First-principles data

At the RPBE level, a single S adatom on bare WC(0001), ending in W (remark: not checked against measurements) shows an adsorption energy referenced to the isolated gas-phase atom (negative if bound) of -6.049 eV.
According to transition-state theory on r2SCAN+rVV10 with PBEsol's prefactor, a single Ta atom adsorbed on Ir(110) (remark: this method missed its lab check on barriers; the program warned about an electronic state; the slab's magnetism may be an artefact; the prefactor is assumed, and may be tenfold off) has a rate constant k_ex(25 °C) per path for exchange with a surface atom of 0.0041 s⁻¹, a rate constant k_ex(100 °C) per path for exchange with a surface atom of 3.5 s⁻¹, a rate constant k_ex(250 °C) per path for exchange with a surface atom of 7600 s⁻¹ and a rate constant k_ex(400 °C) per path for exchange with a surface atom of 540000 s⁻¹.
At the TASK on r2SCAN geometries level, BP (F-43m) with 3.12% of the P atoms replaced by S (1.3×10²¹ cm⁻³) (non-SOC calculation, ordered array of neutral impurities, host at its undoped r2SCAN lattice constants) (remark: not checked against measurements) shows an E_F − E_CBM of the pure host at equal electron concentration with a homogeneous compensating background charge of 0.318 eV.
According to r²SCAN, a threefold-coordinated Ge atom with one dangling bond and three Ge neighbours, near the interface between GeO2 and Ge(001) (0.9 Å into the Ge from interface 1, total charge 0, reaction: Ge-F + H2O → Ge-OH + HF) (remark: one path at one site in one model; not checked against measurements) has a relative energy of the initial configuration (zero: neutral passivated defect alone + gaseous H2O) of -0.41 eV and a FS energy vs. lone neutral passivated center and H2O(g) of -0.19 eV.
At the DD-PBE0 + transition-state theory with r2SCAN prefactors level, hydrogen interstitial defect in amorphous In-Si-Zn oxide of metal composition In:Si:Zn = 3:1:2 (sample #2, 145 atoms) (remark: a learned potential made the glass; the activation energy is too high, to judge by measurements on In-Ga-Zn oxides) shows an activation energy E_a for diffusion of the defect with charge +1 between 100 and 400 °C of 1.32 eV and a log10 of the frequency factor D_0 for diffusion in cm²/s, charge +1, 100–400 °C of -1.5.
At the r²SCAN level, the Nb(2 1 1) surface (Im-3m, cubic) (16.2 Å thick slab, stepped cleavage, 2.86 × 9.34 Å surface cell, Nb atom 1.09 Å below the topmost atom) (remark: r2SCAN probably overstates the clean faces' magnetism) shows a Bader effective charge Q of -0.07 e and a nearest-neighbor Nb-Nb distance of 2.675 angstrom.
At the HISS + transition-state theory with a kT/h prefactor level, a Si dangling bond (backed by three Si, a centre of the Pb family) near the interface of SiO2 on Si0.75Ge0.25(110) strained to Si (0.9 Å into the Si0.75Ge0.25 from interface 1, total charge -1, reaction: Si-H + H in a bond of the channel → bare Si + H2) (remark: one path at one site in one model; the bonds that change differ from those named; the same calculation in HSE06 missed its lab check) shows a log10(k_f/s⁻¹) with zero-point energy correction at 125 °C of 2.9, a log10(k_f/s⁻¹) with zero-point energy correction at 400 °C of 7.2, a zero-point-corrected log10 of the reverse reaction rate in s⁻¹ at 125 °C of 0.6 and a zero-point-corrected log10 of the reverse reaction rate in s⁻¹ at 400 °C of 5.9.
According to detailed balance with unit sticking on optB88-vdW//rev-vdW-DF2, Al(C2H5)2Cp adsorbed on Al/Cu-terminated η2-CuAl(001) (axes b < c < a) (remark: the same calculation in rev-vdW-DF2 missed its lab check on binding energies; an adsorbate's ring lies on the surface, and has nearly left its metal) has a log10 of the thermal desorption rate constant k_des in s⁻¹ at 200 °C of 1.6, a log10 of the thermal desorption rate constant k_des in s⁻¹ at 300 °C of 4.9 and a log10 of the thermal desorption rate constant k_des in s⁻¹ at 400 °C of 7.1.
At the TASK level, an O vacancy near where SiO2 meets the (1-100) face of 4H-SiC (site in the amorphous SiO2 film, 4.4 Å off interface 1, CN = 2 (Si)) (remark: one site in one model; one charge is only metastable; the same calculation in HSE06 missed its lab check) shows a +1/0 trap level above the valence band edge of 4H-SiC of -0.50 eV.
According to r2SCAN molecular dynamics, one impact of a neutral 25 eV Ar atom on β-Si3N4(0001) with 6.0 NH2 and 6.0 NH groups per nm², Cl-substituted at 6.0 NH2 sites per nm² (θ = 0°, impact point 0.1 Å from the uppermost Si atom, impact parameter 1.00 Å to an Cl at +1.7 Å and 0.10 Å to an Si at −0.1 Å relative to the top, T_s = 0 K) (remark: one trajectory, not a mean) has a final KE of the retained atoms (t = 442 fs) of 3.42 eV, a final ΔE_pot (t = 442 fs) of 3.88 eV and an accumulated damping loss E_damp to the surrounding solid at the last time step (t = 442 fs) of 14.90 eV.
At the r²SCAN level, an O atom (bonded to 3 Hf at 2.10 to 2.13 Å; 2.7 Å from the defect's centre; 4.3 Å into the amorphous HfO2 from the electrode's outer plane) at F on O's site (2.1 Å into the amorphous HfO2 from the electrode's outer plane) in a stack of a-HfO2/a-SiO2 between TiN(001) electrodes with 1.7 extra O atoms per nm² (remark: one small model of the interface; the stack has a lower, rebuilt form) shows a Bader charge on O in the ground state of -1.34 e.
According to rev-vdW-DF2, Ru(PhEt)(chd) adsorbed on Ru(10-15) precovered with 11.8 H per nm² (1.69 nm² cell, PhEt: ethylbenzene, chd: 1,3-cyclohexadiene) (remark: this method missed its lab check on clean surfaces; an adsorbate's ring lies on the surface, and has nearly left its metal) has a ΔE_ads (negative for stable adsorption) of -3.82 eV.